First-principles data

When a (101)-oriented surface of Sr4V3O10 [I4/mmm, tetragonal] (terminated by O over Sr, O, Sr and O and, on the other side, terminated by Sr over O, Sr and O) is calculated with DFT-r2SCAN, the averaged surface energy E_surf is 1.27 J m⁻² and the half the trace of the mean surface stress tensor (tensile positive) is 1.2 N/m.
We ran DFT-r2SCAN on a random alloy of Cr1.5Fe1.5C [Pnma, orthorhombic] and found that its heat of formation is 0.17 eV/atom.
When SbOF3 [Immm, orthorhombic] is calculated with r2SCAN+rVV10, the heat of formation is -2.14 eV/atom.
When Zr_i in NASICON-type SrZr4(PO4)6 (growth conditions most conducive to defect formation) is calculated with r2SCAN with HSE06 band edges (remark: further charges may be stable), the formation energy in the +4 charge state with the Fermi level at the valence band maximum is -9.26 eV, the formation energy in the +3 charge state with the Fermi level at the valence band maximum is -6.69 eV, the formation energy in the +2 charge state with the Fermi level at the valence band maximum is -3.12 eV, the formation energy in the +1 charge state with the Fermi level at the valence band maximum is 1.98 eV and the formation energy in the 0 charge state with the Fermi level at the valence band maximum is 7.87 eV.